Computed values

According to PBEsol (partly with r2SCAN force constants) + T-matrix and Boltzmann transport, Hf_Si in 3C-SiC [F-43m] (neutral) (remark: the same calculation in r2SCAN missed its lab check; from a small supercell, whose images affect the defect strongly) has a defect concentration at which κ_latt(300 K) is 10% below its defect-free value of 1.4e+18 cm⁻³ and a defect concentration at which κ_latt(300 K) is 50% below its defect-free value of 3.6e+19 cm⁻³. According to r2SCAN + T-matrix and Boltzmann transport, Ti on Al's site in wurtzite AlN [P63mc] (charge +1, no free-carrier scattering, averaged over directions) (remark: this method missed its lab check on dopants that give free carriers; the defect's scattering is probably a little low) has a defect concentration at which κ_latt(300 K) is 10% below its defect-free value of 1.6e+19 cm⁻³ and a defect concentration at which κ_latt(300 K) is 50% below its defect-free value of 2.5e+20 cm⁻³.